Calculated properties

When an O atom (neighbours Ga at 1.84 Å (which has 4 O), Ga at 1.88 Å (5 O), In at 2.09 Å (4 O); 2.92 Å from the defect) at an O vacancy with one H 3.9 Å away (charge 0; as H on metal; the missing O was bonded to 1 In and 2 Ga; the metals nearest to the vacant site are Ga at 1.8 Å, In at 1.8 Å, Ga at 2.3 Å, In at 3.3 Å and Ga at 3.5 Å) in amorphous In-Ga oxide (In:Ga = 1:5) is calculated with DFT-r2SCAN (remark: not checked against measurements; a learned potential made the glass; this form is never the stable one in HSE06), the ¹⁷O Fermi contact term is -52.8 MHz, the principal ¹⁷O HFCC (smallest in magnitude) is -40.9 MHz, the principal ¹⁷O HFCC (middle in magnitude) is -41.1 MHz and the largest-magnitude principal component of the oxygen-17 hyperfine interaction is -76.3 MHz.

We ran HSE06 on r2SCAN geometries on an O atom (neighbours Ga at 1.86 Å (which has 5 O), Ga at 1.86 Å (3 O), Zn at 1.99 Å (5 O); 3.25 Å from the defect) at an O vacancy (charge +1; the missing O was bonded to 3 Ga; nearest metals Ga at 1.9 Å, Ga at 2.1 Å, Ga at 2.9 Å, Ga at 3.0 Å and Zn at 3.5 Å) in a-Ga-Zn-O (cation ratio Ga:Zn = 5:1) (remark: not checked against measurements; a learned potential made the glass; this form is never the stable one in HSE06) and found that its ¹⁷O Fermi contact term is -36.8 MHz, its principal ¹⁷O HFCC (smallest in magnitude) is -28.4 MHz, its principal ¹⁷O HFCC (middle in magnitude) is -28.8 MHz and its largest-magnitude principal component of the oxygen-17 hyperfine interaction is -53.2 MHz.

When an O atom (neighbours In at 2.06 Å (which has 6 O), In at 2.10 Å (5 O), In at 2.31 Å (6 O); 3.85 Å from the defect) at an O vacancy holding one H (charge 0; as H on metal; the missing O was bonded to 1 In and 2 Ga; nearest metals Ga at 1.8 Å, Ga at 1.9 Å, In at 2.5 Å, In at 3.3 Å and Ga at 3.4 Å) in a-In-Ga-O (cation ratio In:Ga = 1:2) is calculated with LAK on r2SCAN geometries (remark: not checked against measurements; a learned potential made the glass; this form is never the stable one in HSE06), the ¹⁷O Fermi contact term is -45.0 MHz, the principal ¹⁷O HFCC (smallest in magnitude) is -34.6 MHz, the principal ¹⁷O HFCC (middle in magnitude) is -34.8 MHz and the largest-magnitude principal component of the oxygen-17 hyperfine interaction is -65.7 MHz.

When an O atom (neighbours Ga at 1.85 Å (which has 4 O), Ga at 1.90 Å (3 O), In at 2.14 Å (6 O); 2.48 Å from the defect) at an O vacancy with one H 2.3 Å away (charge 0; as H on metal; the missing O was bonded to 1 In and 2 Ga; the metals nearest to the vacant site are Ga at 1.7 Å, Ga at 2.0 Å, In at 2.2 Å, Zn at 3.1 Å and Ga at 3.2 Å) in amorphous indium gallium zinc oxide with an atomic ratio of In:Ga:Zn = 1:4:1 is calculated with LAK on r2SCAN geometries (remark: not checked against measurements; a learned potential made the glass; this form is never the stable one in HSE06), the ¹⁷O Fermi contact term is -33.1 MHz, the principal ¹⁷O HFCC (smallest in magnitude) is -25.2 MHz, the principal ¹⁷O HFCC (middle in magnitude) is -25.3 MHz and the largest-magnitude principal component of the oxygen-17 hyperfine interaction is -48.9 MHz.

We ran HSE06 on r2SCAN geometries on an O atom (neighbours In at 2.13 Å (which has 6 O), In at 2.18 Å (5 O), In at 2.19 Å (6 O), In at 2.23 Å (4 O); 2.61 Å from the defect) at an O vacancy with one H 3.1 Å away (charge 0; as H on metal; the missing O was bonded to 3 In and 1 Zn; the metals nearest to the vacant site are In at 1.8 Å, In at 2.2 Å, In at 2.2 Å, In at 3.4 Å and In at 3.5 Å) in a-In-Zn-O (cation ratio In:Zn = 2:1) (remark: not checked against measurements; a learned potential made the glass; the structure isn't a minimum in HSE06; this form is never the stable one in HSE06) and found that its ¹⁷O Fermi contact term is -23.3 MHz, its principal ¹⁷O HFCC (smallest in magnitude) is -14.2 MHz, its principal ¹⁷O HFCC (middle in magnitude) is -14.6 MHz and its largest-magnitude principal component of the oxygen-17 hyperfine interaction is -41.0 MHz.

When an O atom (neighbours Ga at 1.89 Å (which has 4 O), Ga at 1.95 Å (5 O), Ga at 1.98 Å (5 O); 3.2 Å from the defect) at an O vacancy holding one H (charge 0; as H on metal; the missing O was bonded to 2 Ga and 1 Zn; nearest metals Zn at 1.7 Å, Ga at 1.8 Å, Ga at 2.2 Å, Zn at 3.8 Å and Zn at 3.8 Å) in a-Ga-Zn-O (cation ratio Ga:Zn = 2:1) is calculated with HSE06 on r2SCAN geometries (remark: not checked against measurements; a learned potential made the glass; the structure isn't a minimum in HSE06; it may ionize in a larger cell; this form is never the stable one in HSE06), the ¹⁷O Fermi contact term is -75.8 MHz, the principal ¹⁷O HFCC (smallest in magnitude) is -64.5 MHz, the principal ¹⁷O HFCC (middle in magnitude) is -64.9 MHz and the largest-magnitude principal component of the oxygen-17 hyperfine interaction is -98.0 MHz.

We ran LAK on r2SCAN geometries on an O atom (neighbours Zn at 1.98 Å (which has 4 O), In at 2.18 Å (5 O), In at 2.23 Å (6 O), In at 2.29 Å (5 O); 2.73 Å from the defect) at an O vacancy with one H 2.4 Å away (charge 0; as H on metal; the missing O was bonded to 2 In, 1 Ga and 1 Zn; the metals nearest to the vacant site are In at 2.0 Å, In at 2.0 Å, In at 2.6 Å, In at 3.3 Å and Ga at 3.5 Å) in amorphous indium gallium zinc oxide with an atomic ratio of In:Ga:Zn = 5:1:3 (remark: not checked against measurements; a learned potential made the glass; the structure isn't a minimum in HSE06; it may ionize in a larger cell; this form is never the stable one in HSE06) and found that its ¹⁷O Fermi contact term is -102 MHz, its principal ¹⁷O HFCC (smallest in magnitude) is -93.0 MHz, its principal ¹⁷O HFCC (middle in magnitude) is -93.0 MHz and its largest-magnitude principal component of the oxygen-17 hyperfine interaction is -122 MHz.

We ran LAK on r2SCAN geometries on an O atom (neighbours Zn at 1.92 Å (which has 4 O), Ga at 1.94 Å (4 O), In at 2.24 Å (4 O), In at 2.28 Å (5 O); 3.47 Å from the defect) at an O vacancy holding one H (charge 0; as H on metal; the missing O was bonded to 2 In and 1 Ga; nearest metals In at 2.1 Å, Ga at 2.2 Å, In at 2.4 Å, Zn at 3.8 Å and In at 3.9 Å) in amorphous indium gallium zinc oxide with an atomic ratio of In:Ga:Zn = 10:1:1 (remark: not checked against measurements; a learned potential made the glass; it may ionize in a larger cell; this form is never the stable one in HSE06) and found that its ¹⁷O Fermi contact term is -69.7 MHz, its principal ¹⁷O HFCC (smallest in magnitude) is -57.6 MHz, its principal ¹⁷O HFCC (middle in magnitude) is -57.9 MHz and its largest-magnitude principal component of the oxygen-17 hyperfine interaction is -93.7 MHz.